According to RPBE, diffusion of Cl along the Σ9 (221)[1-10] symmetric tilt grain boundary of fcc Rh (remark: the same calculation in r2SCAN missed its lab check) has a migration energy of the Cl–vacancy pair on Rh sites along [1-10] of 1.33 eV, a migration energy of the Cl–vacancy pair on Rh sites along [11-4] of 1.33 eV, an energy barrier for Cl interstitial or interstitialcy migration along [1-10] of 0.49 eV and an energy barrier for Cl interstitial or interstitialcy migration along [11-4] of 2.08 eV.